| Formula | Symmetry | System | Theory | Remark | Formation energy [eV/atom] |
|---|---|---|---|---|---|
| Ti2V2C3 | R-3m | - | r²SCAN | - | -0.69 |
| ZrTe5 | Cmcm | - | r2SCAN+D3(BJ) | - | -0.57 |
| Ta2MnPd9 | I4/mmm | I4/mmm order with 56% unlike pairs | PBEsol | - | -0.43 |
| FeGaO3 | P6_3/mmc | - | SCAN | doubtful: it includes the strain energy of another functional's geometry | -1.80 |